Calculated properties

TASK predicts that an O vacancy near an interface of the HfO2/SiO2/Si(001) stack (interface 4 (bottom Si(001) face against a-SiO2), d = 0.9 Å into the SiO2, site bonded to 2 Si atoms) (remark: one site in one model; one charge is only metastable; the same calculation in HSE06 missed its lab check) has an energy of the +1/0 charge transition level above the valence-band maximum of silicon of -1.39 eV.

HSE06 predicts that a Si dangling bond (backed by three Si, a centre of the Pb family) near the interface of SiO2 on Si(001), model 3 (located in Si, interface 1 at a distance of 0.9 Å) (remark: one site in one model; this method failed its lab check) has an energy of the 0/-1 charge transition level above the valence-band maximum of silicon of 0.85 eV.

HISS gives H interstitial near the Si3N4–Si(001) interface (0.3 Å on the Si side of interface 2, coordinated by 1 N at charge +1 and by 1 Si at charge -1) (remark: one site in one model; the same calculation in HSE06 missed its lab check) an energy of the +1/-1 charge transition level above the valence-band maximum of silicon of 0.76 eV.

HSE06 predicts that a regular Si-Si bond with added F near the interface of Si4O5N2 on Si(001) (located in Si, interface 1 at a distance of 1.0 Å) (remark: one site in one model; the defect moves or rebonds away from this site; this method missed its lab check) has an energy of the +1/0 charge transition level above the valence-band maximum of silicon of 1.05 eV and an energy of the 0/-1 charge transition level above the valence-band maximum of silicon of 1.06 eV.